{"formula": "B₆P₅N", "case": "ultrathin sheet", "xc": "GFN1-xTB (tight binding)", "mean in-plane stiffness (2D Young's modulus) [N/m]": 137.2}
{"formula": "GaAlSb₂", "sg": "R3m", "case": "(112̄0)-oriented surface, 8.8 Å thin film", "xc": "DFT (r2SCAN)", "remark": "doubtful: it includes the strain energy of another functional's geometry", "surface formation energy [J/m²]": 0.60}
{"formula": "Ti4Pt4Ge3Si", "sg": "Amm2", "case": "Hf substituting for Ti (site 2 of 3), 1 in 8", "xc": "DFT-PBEsol", "a [angstrom]": 4.190, "b lattice parameter [angstrom]": 8.384, "c-axis lattice parameter [angstrom]": 11.86, "mean dopant-site bond length (CN = 4) [angstrom]": 2.605, "relative change in volume per atom [%]": 1.337}
{"formula": "Ga2Te2Se", "sg": "Cc", "xc": "DFT-PBEsol", "hole eff. mass (directional harmonic avg.) [mₑ]": 0.316}
{"formula": "RuIn₃", "sg": "P4₂/mnm", "xc": "DFT-PBE", "computed band gap [eV]": 0.25}
{"formula": "Y₂Sc₃AlN₆", "sg": "C2/m", "case": "(010)-oriented surface, 9.7 Å thin film", "xc": "DFT (r2SCAN)", "IP [eV]": 2.84}
{"formula": "Cs₄Sb₃AsP₂", "sg": "Cm", "xc": "DFT-PBE", "volume [Å3/atom]": 46.2}
{"formula": "GeBi4Te7", "sg": "P-3m1", "case": "neutral Bi vacancy (site 1 of 2), 36-atom cell, from the pure elements", "xc": "PET-OMat-S (machine-learned potential)", "remark": "doubtful: it includes the strain energy of another functional's geometry", "formation energy E_f [eV]": 1.82}
{"formula": "CoCu", "sg": "P-6m2", "case": "(11-20) surface, 7.5 Å film", "xc": "DFT-PBE", "electronic DOS in a window of about ±0.2 eV centered on the Fermi energy [states/eV per atom]": 1.091, "spin polarisation of the electronic states near the Fermi level [%]": -67.46, "maximum local spin moment [μ_B]": 1.857}
{"formula": "δ-GaSe", "sg": "P6₃mc", "case": "ultrathin sheet, N = 4 layers", "xc": "PBE+D3", "remark": "doubtful", "electron affinity (EA) [eV]": 4.00, "lab value": "GaSe (phase not stated): electron affinity 3.35 eV"}
{"formula": "TiPt₂S₂Se₄", "sg": "Cm", "case": "ultrathin sheet, N = 2 layers", "xc": "rev-vdW-DF2", "remark": "doubtful", "electron affinity (EA) [eV]": 5.34}
{"formula": "GaAl₃P₃As", "sg": "R3m", "case": "(112̄0)-oriented surface, 5.8 Å thin film", "xc": "PET-MAD-S 1.6+D3(BJ) (machine-learned potential)", "surface formation energy [J/m²]": 1.12}
{"formula": "SnBi", "sg": "I-4m2", "case": "(100) surface, 18.6 Å film", "xc": "DFT-PBEsol", "remark": "doubtful", "electronic DOS in a window of about ±0.2 eV centered on the Fermi energy [states/eV per atom]": 0.492}
{"formula": "Hf3CN2", "sg": "I4/mmm", "xc": "DFT (r2SCAN)", "a [angstrom]": 3.221, "c-axis lattice parameter [angstrom]": 13.76}
{"formula": "Bi₄S₃Te₃", "case": "ultrathin sheet", "xc": "DFT (LDA)", "IP [eV]": 5.97}
{"formula": "ZnGeBr₆", "sg": "R3", "xc": "HSE06@PBE", "computed band gap [eV]": 2.32}
{"formula": "Bi₈TeSe₅", "sg": "P2/m", "xc": "GFN1-xTB (tight binding)", "transverse wave speed c_T in a polycrystalline solid [km s⁻¹]": 1.839, "Debye temperature (elastic) [K]": 201.6}
{"formula": "WMoSe₂Te₂", "sg": "P6̄m2", "case": "v(W)× center, 24 atoms per supercell, pure elements as reference", "xc": "PET-OMat-S (machine-learned potential)", "remark": "doubtful: it includes the strain energy of another functional's geometry", "formation energy E_f [eV]": 1.74}
{"formula": "ZrPtSi2", "sg": "Pmn21", "case": "(100) surface, 4.1 Å film", "xc": "BLYP", "electronic DOS in a window of about ±0.2 eV centered on the Fermi energy [states/eV per atom]": 0.492}
{"formula": "ScInAlGaO6", "sg": "R3", "xc": "vdW-DF-cx", "E_form [eV per atom]": -2.64}
{"formula": "InGaSbAs", "sg": "R3m", "case": "Sn substituting for In, 1 in 7", "xc": "DFT (r2SCAN)", "a [angstrom]": 4.347, "c-axis lattice parameter [angstrom]": 21.40, "mean dopant-site bond length (CN = 4) [angstrom]": 2.742, "relative change in volume per atom [%]": 0.860}
{"formula": "RuCoNiSi₆", "sg": "Imm2", "case": "(100)-oriented surface, 5.7 Å thin film", "xc": "DFT (LDA)", "electronic DOS in a window of about ±0.2 eV centered on the Fermi energy [states/eV per atom]": 0.399}
{"formula": "LiAgSnSb2", "sg": "P-4m2", "xc": "PBE+D3", "volume [Å3/atom]": 27.9}
{"formula": "MoSTe", "case": "Sb substituting for Te in a sheet, 1 in 12", "xc": "DFT (LDA)", "computed largest eigenvalue gap in the neighborhood of the Fermi level [eV]": 0.929, "computed energy gap between occupied and unoccupied states [eV]": 0.000}
{"formula": "As2Se3", "sg": "C2/m", "case": "sheet, 2 layers", "xc": "PBE+D3(BJ)", "electron affinity (EA) [eV]": 4.41}
{"formula": "RuCuAl₂", "sg": "P4/mmm", "case": "Ga(Al) center, 1 out of 16", "xc": "DFT-PBEsol", "substitution energy E_sub [eV]": 0.56}
{"formula": "In₂GaAs₂Sb", "sg": "Cm", "case": "Sb(As)× center, 30-atom supercell", "xc": "DFT-PBE", "average nearest-neighbor outward relaxation at the defect site [angstrom]": 0.135, "maximum atomic displacement in the host lattice [angstrom]": 0.143}
{"formula": "InGaAl₁₀As₁₂", "sg": "Amm2", "xc": "SevenNet-l3i5 (machine-learned potential)", "E_form [eV per atom]": -0.47}
{"formula": "ZnTa₃Ga", "sg": "Cmmm", "xc": "PET-OMat-S (machine-learned potential)", "K_0 [GPa]": 176}
{"formula": "TaNbN₂", "sg": "P6̄m2", "case": "(112̄0)-oriented surface, 5.9 Å thin film", "xc": "DFT-PBE", "electronic DOS in a window of about ±0.2 eV centered on the Fermi energy [states/eV per atom]": 0.623}
{"formula": "NbVC", "sg": "P3m1", "case": "neutral V vacancy, 27-atom cell, from the pure elements", "xc": "DFT-PBEsol", "formation energy E_f [eV]": 4.59}
{"formula": "La2ScAlO6", "sg": "R-3", "case": "neutral O vacancy, 30-atom cell, from the pure elements", "xc": "SevenNet-0 (machine-learned potential)", "formation energy E_f [eV]": 6.68}